Calculated properties

PBEsol+SOC gives Mg$_{4}$Ce$_{2}$PtCu [#38] a net magnetic moment μ of 0.18 μ_B/atom.

r2SCAN meta-GGA gives Fe$_{3}$Pt$_{2}$Pd [#123] (moments aligned ↑↑↓) a net magnetic moment μ of 0.58 μ_B/atom.